Computed values

| Formula | Symmetry | System | Functional | Remark | Result |
|---|---|---|---|---|---|
| anti-ThCr2Si2-type Gd2BiO2 | - | under biaxial strain of +2% in the (001) plane, other dimensions fixed | r²SCAN | - | magnetic moment per atom 2.80 μ_B/atom |
| Ca2Au2Cu3 | C2/m, #12 | - | BEEF-vdW | - | calculated energy gap 0.00 eV |
| Mg2ScPd9 | R-3m, #166 | under 16 GPa pressure | PET-OMat-S (machine-learned potential) | - | average volume per atom 15.7 Å³/atom |
| MgFeSn | P4/nmm, #129 | +−+− spin arrangement | WC | - | calculated energy gap 0.00 eV |
| VCo2Si3 | R3m, #160 | under uniaxial strain of +1.5% in the [0001] direction | r²SCAN | - | lattice parameter along the a axis 3.729 Å; c-axis lattice parameter 19.35 Å; mass density 5.411 g/cc; mean distance to the closest neighbouring atom 2.308 Å; shortest Si–X distance (X in the first shell) 2.308 Å; maximum first-shell Si–neighbour separation r_max 2.758 Å |
| LuSc3In2F14 | Imm2 | - | r²SCAN | - | average volume per atom 14.9 Å³/atom |
| MgPb5O6 | P4mm, #99 | under 3 GPa pressure | PBE0@PBE | - | calculated energy gap 2.41 eV |
| Nb2Sn3Te10 | C2/m | - | r2SCAN+D3(BJ) | - | mean radius of the first coordination shell around the tellurium site 2.900 Å |
| LiAlC4N4 | P-43m | - | SCAN+rVV10 | - | average volume per atom 20.4 Å³/atom |
| LiCuIn2Se2S2 | C2, #5 | - | GGA-PBEsol | - | electron effective mass m* 0.11 m0 |
| C4H7N3Se2 | P21/c, #14 | - | HSE06+D3 | doubtful: the cells may differ in a second way, such as a distortion that only some of them made, so their differences needn't come from the stated change | average volume per atom 11.9 Å³/atom |
| Hf3NbC2Si2 | P3m1 | - | r²SCAN | - | ΔHf -0.82 eV atom⁻¹ |